hexagonal AsC2InMn4 (P-6m2); DFT-r2SCAN; resistivity × MFP, worst axis: 75.2 ×10⁻¹⁶ Ω m²
Sc6IrCu5 (Cmmm); DFT-r2SCAN; elastic constant C11: 168 GPa; elastic constant C12: 69.9 GPa; elastic constant C13: 80.2 GPa; elastic constant C22: 170 GPa; elastic constant C23: 80.5 GPa; elastic constant C33: 152 GPa
orthorhombic NiSbSn (Pmn21); DFT-r2SCAN; small-sphere absorption in water over the 400–700 nm range: 9.3 μm²/μm³; small-sphere absorption in water over the 700–1350 nm range: 3.8 μm²/μm³
NaVO(PO4) (Pnma); r²SCAN+U; magnetic moment per atom: 0.00 μB/atom